DFT results

According to HSE, Si on C's site near the interface of SiO2 on 4H-SiC(1-100) (1.9 Å into the 4H-SiC from interface 1, at a site bonded to 4 Si) (remark: one site in one model; one charge is only metastable; this method missed its lab check) has a defect level (+2/+1) above E_V of 4H-SiC of -0.45 eV, a thermodynamic charge-transition level ε(+2/+1) below the conduction-band minimum of 4H-SiC of 3.59 eV, a (+2/+1) charge transition level above the a-SiO2 VBM of 1.70 eV and a (+2/+1) charge transition level below the CBM of amorphous SiO2 of 5.77 eV.